clean Mo(110) compared with amorphous SiO₂ with an OH density of 4.1 nm⁻², initial uptake of MoCl5 after the inhibitor trimethoxy(phenyl)silane (100 Pa; a layer with a one-molecule gap in each cell wherever it stays), precursor at 10 Pa by transition-state theory on rev-vdW-DF2//r2SCAN+rVV10 (no better than guessing on published processes) (remark: this method missed its lab check on sticking probabilities; first steps on ideal surfaces, not a film's selectivity; one patch of a glass that a learned potential made; the slab has a lower form; this approach missed its lab check on selectivity; uptake on Mo(110) may be too high; uptake on SiO2 may be too low) -> log10 of the ratio of the uptake rate on Mo(110) to that on SiO₂ at 250 °C 2.0, log10 of the ratio of the uptake rate on Mo(110) to that on SiO₂ at 400 °C 2.5, log10 of the ratio of the uptake rate on Mo(110) to that on SiO₂ at 550 °C 2.8